DFT (r2SCAN) gives an OsO2 contact to InGaP2 (110) an interfacial energy per unit area (γ_int) of -1.94 J/m^2.
r²SCAN+rVV10 predicts that the SrTiO3 (110) [Pm-3m]/RbIO3 (11-20) [R3m] interface has a work of interfacial separation of 0.71 J/m^2, a shortest nearest-neighbor distance across the interface of 2.10 Å and a dipole-induced potential shift at the interface of 0.49 eV.
r²SCAN+rVV10 predicts that the ZnAl2Te4 (100) [I-4]/NbRuSb (100) [F-43m] interface has a work of interfacial separation of 1.24 J/m^2, a shortest nearest-neighbor distance across the interface of 2.51 Å and a dipole-induced potential shift at the interface of 1.88 eV.
r²SCAN+rVV10 with dielectric-dependent hybrid r²SCAN band edges gives Ge (100) [Fd-3m] grown on ZnSnP2 (100) [I-42d], lattice match 2 (remark: this method missed its lab check) a valence band discontinuity ΔE_v (positive if higher in the film) of 0.81 eV and a conduction band discontinuity ΔE_c (positive if higher in the film) of -0.36 eV.
DFT (r2SCAN) gives B_Si at the NiSi2(110)/Si(110) interface (1.59·10¹⁴ at./cm²) (remark: a nearly equal site gives another shift; an idealized interface; this method failed its lab check) an n-type SBH of 0.70 eV and a φ_B,p of 0.08 eV.
DFT (r2SCAN) gives a Sc3CoC4 contact to AlGaAs2 (110) an interfacial energy per unit area (γ_int) of 0.28 J/m^2.
HSE06 + spin-orbit coupling predicts that the junction between Cd0.625Mg0.375S0.8125Te0.1875 and Hg0.0625Zn0.9375Se0.375Te0.625, strained to InP (110) has a conduction band discontinuity ΔE_c (positive if higher in the second layer) of 0.446 eV, a valence band discontinuity ΔE_v (positive if higher in the first layer) of -0.953 eV, a calculated E_g(first layer) of 2.164 eV and a calculated E_g(second layer) of 1.657 eV.
HSE06 with r²SCAN's spin-orbit shift predicts that the 2D heterostructure PtTe2/ZrNI has a calculated E_g(bottom layer) of 1.168 eV and a calculated E_g(top layer) of 0.646 eV.
r²SCAN+rVV10 with HSE06 band edges gives a Dy (10-11) [P63/mmc] contact on BAs (110) [F-43m] (remark: this method failed a lab check: a barrier's change between two metals on one substrate; 4f levels left out) a Schottky barrier Φ_n of 1.31 eV and a Schottky barrier Φ_p of 0.44 eV.
r²SCAN+rVV10 gives the Cu (110) [Fm-3m]/SrZn2P2 (0001) [P-3m1] interface a shortest nearest-neighbor distance across the interface of 2.31 Å and a dipole-induced potential shift at the interface of 0.38 eV.
r²SCAN+rVV10 gives Hf (0001)/C-terminated W2C (110) (ζ-Fe2N structure) an interlayer distance at the interface of 1.51 Å.
r²SCAN+rVV10 gives the Al2O3 (0001) [R-3c]/NiAl (111) [Pm-3m] interface, which rearranged (remark: this method missed its lab check) a total (electronic + ionic) out-of-plane dielectric constant of the film of 11.3.
DFT (r2SCAN) gives BaCa on amorphous HfO2 (remark: a learned potential made the glass) a vacuum work function of the electrode cleaved from the insulator of 2.484 eV.
r²SCAN+rVV10 with HSE06 band edges predicts that a MoP (10-10) [P-6m2] contact on Bi4Ge3O12 (100) [I-43d] (remark: this method failed a lab check: a barrier's change between two metals on one substrate) has a Schottky barrier Φ_p of 2.71 eV.
r²SCAN+rVV10 with HSE06 band edges gives AlInN2 (100) [Pmc21] [wurtzite (11-20)] grown on Ba3Nb2O8 (0001) [R-3m] a valence band discontinuity ΔE_v (positive if higher in the film) of 2.61 eV and a conduction band discontinuity ΔE_c (positive if higher in the film) of -1.06 eV.
DFT (r2SCAN) gives Pt3Lu on amorphous Al2O3 (remark: a learned potential made the glass; this method failed a lab check: effective work function on HfO₂) a metal gate effective work function of 4.639 eV.